Calculated properties

Cu3Ti-type Cu3Sn (100), 4.3 Å thick layer by DFT-LDA => density of states within about 0.2 eV of the Fermi energy 0.517 states/eV per atom
PdPb2 (space group I4/mcm), (101) surface, 6.7 Å film by DFT (PBEsol) => density of states within about 0.2 eV of the Fermi energy 0.762 states/eV per atom
NbCoNiSi2 (space group I-4m2) by DFT (PBEsol) => density of states within about 0.2 eV of the Fermi energy 0.660 states/eV per atom, near-EF spin polarization 14.17 %, largest local magnetic moment (spin contribution) 0.168 μ_B
C11b niobium disilicide (001) (space group I4/mmm), 12.2 Å thick layer by r2SCAN meta-GGA => density of states within about 0.2 eV of the Fermi energy 0.337 states/eV per atom
TaMoSe4 (space group C2/m), ultrathin sheet, layer count 1 by r2SCAN meta-GGA => density of states within about 0.2 eV of the Fermi energy 0.541 states/eV per atom
NbSnS2Se2 (space group Cm), ultrathin sheet, layer count 1 by DFT-LDA => density of states within about 0.2 eV of the Fermi energy 0.427 states/eV per atom
NbWSi4 (100) (space group C2/m), 16.0 Å thick layer by DFT (PBEsol) => density of states within about 0.2 eV of the Fermi energy 0.449 states/eV per atom
PdTeSe (space group P3m1) by r2SCAN+rVV10 => density of states within about 0.2 eV of the Fermi energy 0.406 states/eV per atom, ⟨vF⟩ 6.006 10⁵ m/s
anti-NiAs-type niobium nitride (10-10), 12.9 Å thick layer by DFT (PBE) => density of states within about 0.2 eV of the Fermi energy 0.462 states/eV per atom
palladium, (110) surface slab, ~8 Å thick by optB88-vdW => density of states within about 0.2 eV of the Fermi energy 2.414 states/eV per atom
FeTi2S4 (001) (space group C2/m), 5.0 Å thick layer by DFT (PBEsol) (remark: doubtful) => density of states within about 0.2 eV of the Fermi energy 0.683 states/eV per atom
Nb2AlC MAX phase (10-10), 8.1 Å thick layer by r2SCAN meta-GGA => density of states within about 0.2 eV of the Fermi energy 0.605 states/eV per atom
SnCuO2 (space group P4mm) by r2SCAN+D3(BJ) => density of states within about 0.2 eV of the Fermi energy 0.353 states/eV per atom, ⟨vF⟩ 3.885 10⁵ m/s
HfNbSe4 (space group P2/m), sheet, 1 layer by PBE+D3(BJ) => density of states within about 0.2 eV of the Fermi energy 0.435 states/eV per atom
ZrCuSiAs (100) (space group P4/nmm), 7.3 Å thick layer by WC => density of states within about 0.2 eV of the Fermi energy 0.520 states/eV per atom
hafnium ditelluride (space group P-3m1), ultrathin sheet, 5 layers thick by DFT-LDA => density of states within about 0.2 eV of the Fermi energy 0.300 states/eV per atom
body-centered tetragonal indium by DFT-LDA => density of states within about 0.2 eV of the Fermi energy 0.439 states/eV per atom, ⟨vF⟩ 15.04 10⁵ m/s
Li2MnCoAs2 (001) (space group P-4m2), 6.2 Å thick layer by DFT (PBE) (remark: doubtful) => density of states within about 0.2 eV of the Fermi energy 0.543 states/eV per atom, near-EF spin polarization -6.75 %, largest local magnetic moment (spin contribution) 2.450 μ_B
MnP-type tungsten phosphide (100) (space group Pnma), 8.5 Å thick layer by DFT (PBEsol) => density of states within about 0.2 eV of the Fermi energy 0.546 states/eV per atom
TiVMnFe (110) (space group P4mm), 6.1 Å thick layer by AM05 (remark: doubtful) => density of states within about 0.2 eV of the Fermi energy 1.291 states/eV per atom
Ta3Ge2Si4, (001) surface slab, t_film ≈ 13 Å, surface ∥ parent {0001}_hex by DFT-LDA => density of states within about 0.2 eV of the Fermi energy 0.590 states/eV per atom
AgMg3 (0001) (space group P63/mmc), 4.9 Å thick layer by DFT (PBEsol) => density of states within about 0.2 eV of the Fermi energy 0.565 states/eV per atom
TaSTe (space group R3m) by DFT-LDA => density of states within about 0.2 eV of the Fermi energy 0.902 states/eV per atom, ⟨vF⟩ 2.325 10⁵ m/s
AlW2 (space group Fmmm) by BLYP => density of states within about 0.2 eV of the Fermi energy 0.536 states/eV per atom, ⟨vF⟩ 5.709 10⁵ m/s
CuIn4 (110) (space group Ccce), 11.0 Å thick layer by DFT (PBEsol) => density of states within about 0.2 eV of the Fermi energy 0.387 states/eV per atom
Ni2GeSi (001) (space group P21/m), 5.7 Å thick layer by r2SCAN meta-GGA => density of states within about 0.2 eV of the Fermi energy 0.453 states/eV per atom
WMoN2 (space group P3m1), (11-20) surface, 7.3 Å film by DFT (PBE) => density of states within about 0.2 eV of the Fermi energy 0.470 states/eV per atom
NaTl (space group Fd-3m), (001) surface, 17.3 Å film by DFT (PBE) (remark: doubtful) => density of states within about 0.2 eV of the Fermi energy 0.552 states/eV per atom
CuBiOTe (space group P4/nmm) by DFT (PBE) (remark: doubtful) => density of states within about 0.2 eV of the Fermi energy 0.093 states/eV per atom
nickel monosilicide, (010) surface slab, ~8 Å thick by DFT (PBE) => density of states within about 0.2 eV of the Fermi energy 0.295 states/eV per atom
tantalum dioxide (space group I41/amd) by r2SCAN meta-GGA => density of states within about 0.2 eV of the Fermi energy 0.213 states/eV per atom
W (space group Im-3m), (110) surface, 13.5 Å film by PW91 => density of states within about 0.2 eV of the Fermi energy 0.618 states/eV per atom